DFT results

r²SCAN+rVV10 gives polar orthorhombic (Pca21) ZrO₂ ((111) thin film under +2% biaxial strain) an average Bader charge of Zr of 2.69 e and an average Bader charge of O of -1.35 e.